Calculated properties

## reaction Ru(PhEt)(chd)* → Ru(cyclo[CH2CHCHCHCHCH])(PhEt)* + H* on Ru(0001) precovered with 0.6 PhEt per nm², 1.59 nm² cell, PhEt: ethylbenzene, chd: 1,3-cyclohexadiene
harmonic transition-state theory on r²SCAN+rVV10//rev-vdW-DF2 results
remark: the same calculation in rev-vdW-DF2 missed its lab check on clean surfaces' barriers; may be too fast, as any rise to the separated fragments isn't counted
log10 of the forward rate constant in s⁻¹ at 200 °C: 1.6
log10 of the forward rate constant in s⁻¹ at 300 °C: 3.6
log10 of the forward rate constant in s⁻¹ at 400 °C: 5.0